Simulation summary

Compound, Space group, Method, Result
cubic Sn3Ga2In, Pn-3m, r2SCAN, interband ε2 (3 eV) 14; interband ε2 (5 eV) 2.9
trigonal InMnMoC, P-3m1, r2SCAN, resistivity times mean free path along worst axis 81.4 ×10⁻¹⁶ Ω m²; spin polarisation of current -1 %